DFT results

r2SCAN meta-GGA run on V3BC2 (space group Cmcm) finished: shear modulus of elasticity = 201.8 GPa, E = 493 GPa
r2SCAN meta-GGA run on Ba3Li4KH11 (space group P212121, no. 19) finished: shear modulus of elasticity = 30 GPa, E = 69 GPa
r2SCAN+U run on Co2CuO4 (space group I41/amd, no. 141) finished: shear modulus of elasticity = 90 GPa, E = 237 GPa
r2SCAN meta-GGA run on AgCs2Sb (space group Cmcm, no. 63) finished: shear modulus of elasticity = 5 GPa, E = 14 GPa